First-principles data

We ran r²SCAN ΔSCF on r²SCAN+rVV10 geometries on a C atom (bonded to N and 2 C, and to Ir of the surface; one of 2 alike) of intact adsorbed benzotriazole on bare Ir(111) (coverage 0.98 per nm²) (remark: not checked against measurements) and found that its core-level C 1s binding-energy shift (relative to C bonded to N and 2 C in gaseous benzotriazole, 1.38, 1.40 and 1.41 Å from its heavy neighbours, after adding the adsorbate-free surface's work function) is -0.32 eV, its initial-state part of the C 1s shift (relative to C bonded to N and 2 C in gaseous benzotriazole, 1.38, 1.40 and 1.41 Å from its heavy neighbours, after adding the adsorbate-free surface's work function) is 2.60 eV and its final-state (screening) part of the C 1s shift (relative to C bonded to N and 2 C in gaseous benzotriazole, 1.38, 1.40 and 1.41 Å from its heavy neighbours, after adding the adsorbate-free surface's work function) is -2.92 eV.

When a C atom (in C8H20HfN2; bonded to 3 H and C; one of 4 alike) of the adsorbed product of the step O-H* + O-Hf(NEt2)3* → (O)2Hf(NEt2)2* + HNEt2 (earlier: Hf(NEt2)4 binds at O-H and loses NEt2 as HNEt2) on hydroxylated monoclinic HfO2(-111) surface (2.3 terminal OH/nm², 2.3 bridging OH/nm²) (coverage 0.76 per nm²) is calculated with r²SCAN ΔSCF on r²SCAN+rVV10 geometries (remark: not checked against measurements; the product may have lower forms), the core-level C 1s binding-energy shift (relative to C bonded to 3 H and C in gaseous Hf(NEt2)4) is -0.17 eV, the initial-state part of the C 1s shift (relative to C bonded to 3 H and C in gaseous Hf(NEt2)4) is 0.43 eV and the final-state (screening) part of the C 1s shift (relative to C bonded to 3 H and C in gaseous Hf(NEt2)4) is -0.60 eV.

We ran r²SCAN ΔSCF on r²SCAN+rVV10 geometries on a C atom (in CH3O3S; bonded to 3 H and S) of reacted MeSO3H (split into CH3O3S (on Si) and H (on O)) on dehydrated amorphous SiO2 with strained, exposed Si sites and 1.4 free OH/nm² (coverage 0.69 per nm²) (remark: not checked against measurements; one small patch, and a learned potential made the glass; the surface is metastable, as it has a lower form; other products may be lower) and found that its shift in carbon 1s binding energy from that of carbon bonded to 3 H and S in methanesulphonic acid vapour is 0.08 eV, its initial-state part of the C 1s shift (relative to C bonded to 3 H and S in gaseous MeSO3H) is 0.71 eV and its final-state (screening) part of the C 1s shift (relative to C bonded to 3 H and S in gaseous MeSO3H) is -0.63 eV.

When a C atom (bonded to 3 H and C) of intact adsorbed BuNH2 on Mo(110)-(2×1) with 0.5 ML of O in threefold hollow sites (coverage 0.89 per nm²) is calculated with PBEsol ΔSCF on r²SCAN+rVV10 geometries (remark: not checked against measurements; the hole is probably overscreened in this small cell), the core-level C 1s binding-energy shift (relative to C bonded to 3 H and C in gaseous BuNH2, after adding the adsorbate-free surface's work function) is -0.74 eV.

We ran r²SCAN ΔSCF on r²SCAN+rVV10 geometries on a C atom (bonded to 3 H and Zn; one of 2 alike) of intact adsorbed ZnMe2 on OH-terminated amorphous InGaZnO4 (6.9 OH nm⁻²) (coverage 0.86 per nm²) (remark: not checked against measurements; one small patch, and a learned potential made the glass; the surface is metastable, as it has a lower form) and found that its core-level C 1s binding-energy shift (relative to C bonded to 3 H and Zn in gaseous ZnMe2) is -1.49 eV, its initial-state part of the C 1s shift (relative to C bonded to 3 H and Zn in gaseous ZnMe2) is -0.30 eV and its final-state (screening) part of the C 1s shift (relative to C bonded to 3 H and Zn in gaseous ZnMe2) is -1.19 eV.

We ran RPBE ΔSCF on r²SCAN+rVV10 geometries on a C atom (in C9H24NO3Si, which has no bond to the surface; bonded to 2 H, O and C; 3.9 Å above the adsorbate-free surface's top heavy atom) of reacted (3-aminopropyl)triethoxysilane (turned into C9H24NO3Si (with H from the slab, with no bond to the surface)) on 1 ML H(fcc)/Ru(0001) (coverage 0.63 per nm²) (remark: not checked against measurements; other products may be lower; the hole is probably overscreened in this small cell) and found that its core-level C 1s binding-energy shift (relative to C bonded to 2 H, O and C in gaseous APTES, after adding the adsorbate-free surface's work function) is -0.36 eV.

When a C interstitial defect (C_i) in α-aluminum(III) oxide (space group R-3c) (charge 0, atom: C with 1 O at 1.31 Å and 2 Al at 1.91 to 1.96 Å, part of the defect) is calculated with r²SCAN ΔSCF (remark: such values missed their lab check; less sure, as charge may have moved towards the hole), the C 1s binding energy minus that of carbon substituting for aluminum in charge state +1 is -7.28 eV and the final-state contribution to the C 1s core-level shift relative to C on the Al site in charge state +1 is -0.20 eV.

When a C atom (bonded to 3 H and N, and to Zr of the surface) of intact adsorbed HfCp(NMe2)3 on clean m-ZrO2(-111) (coverage 0.75 per nm²) is calculated with HSE06 ΔSCF on r²SCAN+rVV10 geometries (remark: not checked against measurements), the C 1s core-level shift relative to C bonded to 3 H and one N in gas-phase CpHf(NMe2)3 is 0.16 eV.

When a C atom (in CF; bonded to F, and to 2 Si and Ni of the surface) of reacted CF2 (split into CF (on Ni and Si) and F (on Si)) on bare NiSi(010), in the setting Pnma, whose b is the shortest axis (coverage 0.89 per nm²) is calculated with r²SCAN ΔSCF on r²SCAN+rVV10 geometries (remark: not checked against measurements; the thin slab distorts; the surface is metastable, as it has a lower form; other products may be lower), the E_B(C 1s) + Φ(adsorbate-free surface) − E_B(C 1s of C bonded to 2 F in gas-phase CF2) is -9.19 eV, the initial-state C 1s CLS vs C bonded to 2 F in CF2(g), after adding Φ of the adsorbate-free surface is -3.00 eV and the screening contribution to the C 1s binding energy shift with respect to C bound to 2 F in gaseous CF2, with the work function of the adsorbate-free surface added is -6.19 eV.

When a C atom (in C4F5; bonded to 2 F and C; 2.6 Å above the adsorbate-free surface's top heavy atom) of reacted hexafluorobutadiene (split into C4F5 (on Si) and F (on Si)) on dimerized Si(100) (2×1) with a monolayer of H, one on each dimer atom (coverage 0.85 per nm²) is calculated with r²SCAN ΔSCF on r²SCAN+rVV10 geometries (remark: not checked against measurements; other products may be lower; less sure, as electrons probably drifted into a level that the hole pulls down), the C 1s core-level shift (CLS) from the line of C with bonds to 2 F and to C in gas-phase C4F6 is -2.37 eV and the C 1s final-state shift vs. C with 2 F and one C as nearest neighbors in C4F6 vapor is -2.13 eV.

We ran PBEsol ΔSCF on r²SCAN+rVV10 geometries on a C atom (bonded to H and 2 C, and to Si of the surface; one of 2 alike) of intact adsorbed pyridine on bare β-Si3N4(0001) (coverage 0.67 per nm²) (remark: not checked against measurements; the surface is metastable, as it has a lower form) and found that its core-level C 1s binding-energy shift (relative to C bonded to H and 2 C in gaseous pyridine, 1.39 and 1.39 Å from its heavy neighbours) is -1.07 eV.

When a C atom (bonded to 3 H and Al; one of 3 alike) of intact adsorbed AlMe3 on O-terminated TiN(111) (1 ML of O on the sites of the next N layer, with H on one third of the O atoms) (coverage 1.08 per nm²) is calculated with PBEsol ΔSCF on r²SCAN+rVV10 geometries (remark: not checked against measurements; an idealized termination; the hole is probably overscreened in this small cell), the ΔBE(C 1s) vs. C bonded to 3 H and Al in AlMe3(g) (adsorbate-free surface work function added) is -2.34 eV.

When a C atom (bonded to 3 H and C; one of 2 alike) of intact adsorbed iPrOH on adsorbate-free Rh (111) facet (coverage 1.01 per nm²) is calculated with r²SCAN ΔSCF on r²SCAN+rVV10 geometries (remark: not checked against measurements), the core-level C 1s binding-energy shift (relative to C bonded to 3 H and C in gaseous iPrOH, after adding the adsorbate-free surface's work function) is -0.87 eV, the initial-state part of the C 1s shift (relative to C bonded to 3 H and C in gaseous iPrOH, after adding the adsorbate-free surface's work function) is 1.30 eV and the final-state (screening) part of the C 1s shift (relative to C bonded to 3 H and C in gaseous iPrOH, after adding the adsorbate-free surface's work function) is -2.17 eV.

When a C atom (bonded to H, 2 C and Co, and to Ti of the surface; C-C 1.45 Å, C-Co 2.00 Å, C-surface Ti 2.45 Å) of intact adsorbed CoCp2 on clean C54-TiSi2(001) slab (coverage 0.64 per nm²) is calculated with RPBE ΔSCF on r²SCAN+rVV10 geometries (remark: not checked against measurements; the thin slab distorts; the surface is metastable, as it has a lower form; partly dissociated, with a bond stretched by over 18%), the E_B(C 1s) + Φ(adsorbate-free surface) − E_B(C 1s of C bonded to 4 H in gas-phase CH4) is -2.89 eV.

When a C atom (bonded to 1 O at 1.57 Å and 3 Si at 1.92 to 2.00 Å; 2.0 Å from the defect's centre; 0.8 Å into the 4H-SiC from the interface at the C face (000-1) of 4H-SiC) at interstitial H (charge +1; 0.8 Å into the amorphous SiO2 from the interface at the C face (000-1) of 4H-SiC) in a stack of nitrided SiO2/4H-SiC (polar faces) is calculated with PBEsol ΔSCF on HSE06 geometries (remark: atoms' shifts narrowly missed their lab check; one small model of the interface; a final state kept from drawing electrons into an empty level), the C 1s CLS vs. the same atom with the defect absent is 0.78 eV, the initial-state contribution to the C 1s core-level shift relative to the same atom without the defect is 0.87 eV and the core-hole screening contribution to the C 1s shift with respect to the same atom in the absence of the defect is -0.09 eV.

When a C atom (in C2H5O2; bonded to 3 H and C) of reacted acetic acid (turned into C2H5O2 (with H from the slab, on Si)) on H/Si0.5Ge0.5(100)-(2×1) with two H per dimer, one on each atom (coverage 0.82 per nm²) is calculated with r²SCAN ΔSCF on r²SCAN+rVV10 geometries (remark: not checked against measurements; one random arrangement of the alloy; other products may be lower), the C 1s core-level shift (CLS) from the line of C with bonds to 3 H and to C in gas-phase AcOH is -1.64 eV, the initial-state C 1s CLS vs. C with 3 H and one C as nearest neighbors in AcOH vapor is -0.15 eV and the C 1s final-state shift vs. C with 3 H and one C as nearest neighbors in AcOH vapor is -1.49 eV.

When a C atom (bonded to 2 H and 2 C) of intact adsorbed CpH on bare Cu(111) (coverage 1.14 per nm²) is calculated with r²SCAN ΔSCF on r²SCAN+rVV10 geometries (remark: not checked against measurements), the core-level C 1s binding-energy shift (relative to C bonded to 2 H and 2 C in gaseous CpH, after adding the adsorbate-free surface's work function) is -1.11 eV, the initial-state part of the C 1s shift (relative to C bonded to 2 H and 2 C in gaseous CpH, after adding the adsorbate-free surface's work function) is 1.62 eV and the final-state (screening) part of the C 1s shift (relative to C bonded to 2 H and 2 C in gaseous CpH, after adding the adsorbate-free surface's work function) is -2.73 eV.

When Nb on a lattice site (Nb_C) in diamond (carbon) (charge +1, atom: C with 4 C at 1.51 to 1.59 Å and 1 Nb at 2.20 Å, 2.2 Å from the defect) is calculated with r²SCAN ΔSCF (remark: such values missed their lab check), the C 1s core-level shift (CLS) referenced to the ideal bulk crystal is 1.47 eV, the initial-state contribution to the C 1s core-level shift relative to the perfect crystal is 1.69 eV and the final-state term of the C 1s CLS (referenced to the defect-free bulk) is -0.22 eV.

We ran HSE06 ΔSCF on r²SCAN+rVV10 geometries on a C atom (in C5H16NSi, which has no bond to the surface; bonded to 3 H and N; one of 2 alike) of reacted SiMe3(NMe2) (turned into C5H16NSi (with H from the slab, with no bond to the surface)) on hydroxyl-covered anatase TiO2(001) with a terminal OH density of 4.7 × 10¹⁴ cm⁻² (coverage 0.78 per nm²) (remark: not checked against measurements; the real surface's full reconstruction is left out; other products may be lower) and found that its ΔE_B(C 1s) relative to C bound to one N and 3 H in gaseous (CH3)3SiN(CH3)2 is 1.02 eV.